Computed values

Calculations on SrSnO3 (Imma) (at 2.5 GPa) with r2SCAN yield an enthalpy relative to the Pm-3m phase of -32.84 meV per atom.
Calculations on cubic perovskite BaZrO3 (P = 8 GPa, initial space group P4mm) with WC yield an enthalpy relative to the Pm-3m phase of 0.00 meV per atom.
With LDA, we obtain for SrZrO3 (P4mm) (pressurized to 5 GPa) (remark: doubtful: it includes the strain energy of another functional's geometry) an enthalpy relative to the Pm-3m phase of -0.96 meV per atom.
Calculations on NaTaO3 (P4/mbm) (pressurized to 8 GPa) with r2SCAN+rVV10 (remark: doubtful: it includes the strain energy of another functional's geometry) yield an enthalpy relative to the Pm-3m phase of -47.69 meV per atom.
Calculations on cubic perovskite PbSnO3 (Pm-3m) (geometry optimized under 4 GPa from a Pmmm cell) with PET-OMat-S (machine-learned potential) yield an enthalpy relative to the Pm-3m phase of 0.00 meV per atom.
Calculations on Sn (C2/m) (pressurized to 0.5 GPa) with LDA (remark: doubtful) yield an enthalpy relative to the Pm-3m phase of -33.45 meV per atom.
Calculations on tetragonal BaTiO3 (P4mm) (pressurized to 4 GPa) with PET-MAD-S 1.6 (machine-learned potential) yield an enthalpy relative to the Pm-3m phase of -1.85 meV per atom.
Calculations on YAlS3 (R-3c) (pressurized to 2.5 GPa) with PBEsol yield an enthalpy relative to the Pm-3m phase of -341.9 meV per atom.
Calculations on diamond-structure Si (pressurized to 10 GPa) with PBEsol yield an enthalpy relative to the Pm-3m phase of -6.33 meV per atom.
Calculations on In (Im-3m) (at 1 GPa) with PET-OMAD-S (machine-learned potential) yield an enthalpy relative to the Pm-3m phase of -113.0 meV per atom.